Simulation summary

| Formula | Case | Method | Remark | Result |
|---|---|---|---|---|
| clean Al(111) | surface Al atom (bonded to 9 Al, and to Si of the adsorbate; 0.1 Å above the adsorbate-free surface's top heavy atom; one of 2 alike) beside the adsorbed product of the step SiH3* → SiH2* + H* (earlier: SiH4 dissociates at its bond to H), areal coverage of 0.91 per square nanometer | RPBE ΔSCF on r²SCAN+rVV10 geometries | its lab check passed, but had no case like this; the product may have lower forms | core-level Al 2p3/2 binding energy (from the Fermi level, calibrated to one measured line) 72.57 eV; core-level Al 2p3/2 binding-energy shift (relative to the substrate's own line) -0.07 eV |
| hydroxylated α-Al2O3(0001), with 15.3 bridging OH per nm² | Al atom (in C4H10AlO3; bonded to 2 C and O, and to 2 O of the surface) of the adsorbed product of the step O-AlEt2* + O3 → O-AlEt(CH2CH2-OOOH)* (earlier: AlEt3 monomer binds at O-H and loses Et as C2H6), coverage 0.73 per nm² | PBEsol ΔSCF on r²SCAN+rVV10 geometries | its lab check passed, but had no case like this; its calibration, in a metal, may not carry over; the product may have lower forms | core-level Al 2p3/2 binding energy (from the vacuum level of the adsorbate-free surface, calibrated to one measured line) 77.06 eV |